Task: estimate the r2SCAN meta-GGA result for NiPd2Au2 (C2/m).
Answer: volume per atom 15.3 Å^3/atom